DFT results

Ni8Li in I4/mmm by r²SCAN+rVV10 => net magnetization 0.59 μB per atom
intermetallic Co2Ir6Ni in Fmmm, fixed Co2Pt6Ni cell by DFT (r2SCAN) => net magnetization 0.53 μB per atom
intermetallic SrCo3 in R-3m, fixed SrCu3 cell by DFT (PBEsol) => net magnetization 1.01 μB per atom
intermetallic VAu3 in I4/mmm by hybrid DFT (HSE06) (remark: not the ground state) => net magnetization 0.67 μB per atom
lanthanum manganese oxide (La3Mn2O7) in I4/mmm by DFT (r2SCAN) => net magnetization 0.74 μB per atom
intermetallic MnIn2Al6 in P-62c by hybrid DFT (HSE06) => net magnetization 0.40 μB per atom
intermetallic Cr4Fe in I4/m by BLYP => net magnetization 0.34 μB per atom
ordered Hf0.5Zr0.5Fe2 in F-43m, -1% [001] uniaxial strain by GAM => net magnetization 1.21 μB per atom
intermetallic PtCo2PdNi4 in Pmmm, +1% [100] uniaxial strain by DFT (r2SCAN) (remark: doubtful: the cells may be in different spin or electronic states, so their differences needn't come from the stated change) => net magnetization 0.97 μB per atom
bismuth indium iron oxide (BiIn2FeO6) in R3 by PBEsol+SOC (remark: not the ground state) => net magnetization 0.50 μB per atom
intermetallic MnPd2Zn in Fm-3m by DFT (PBEsol) => net magnetization 1.07 μB per atom
rubidium nickel fluoride (Rb2NiF5) in P4/mmm, ferromagnetic (100) sheets with alternating magnetization by DFT (PBEsol) => net magnetization 0.00 μB per atom
barium lanthanum ruthenium oxide (Ba2LaRuO6) in R-3, +1% [0001] uniaxial strain by MGGAC => net magnetization 0.30 μB per atom
MnFe5Al6 in P4/mmm, +1.12% shear strain between [110] and [001] by PBEsol+SOC => net magnetization 0.44 μB per atom
lead iron molybdenum oxide (Pb2FeMoO6) in P4/mmm by DFT (r2SCAN) (remark: doubtful) => net magnetization 0.40 μB per atom
Na3Cu3Zn2NiO6 in P31m by vdW-DF2 => net magnetization 0.13 μB per atom
L12 Fe3Ga in Pm-3m, -0.75% uniaxial strain along [111] by WC => net magnetization 1.74 μB per atom
intermetallic SrCoCdGa2 in P4/mmm, fixed SrCoZnGa2 cell by optB88-vdW+SOC => net magnetization 0.00 μB per atom
intermetallic V2Au3Zn in P4/mmm by MGGAC => net magnetization 0.00 μB per atom
manganese osmium silicide (Mn2OsSi) in F-43m by WC => net magnetization 0.51 μB per atom
Fe3Al in Fm-3m, -1% biaxial strain in the (111) plane by DFT-LDA => net magnetization 0.78 μB per atom [experiment: unstrained Fe3Al (Fm-3m): saturation moment per atom = 1.3 μB]
cobalt gallium sulfide (CoGa2S4) in P-3m1 by rVV10 => net magnetization 0.14 μB per atom
Y2CoRu2 in Immm by DFT (r2SCAN) => net magnetization 0.32 μB per atom
intermetallic VMnFeMg in P-43m by DFT-LDA (remark: doubtful) => net magnetization 0.74 μB per atom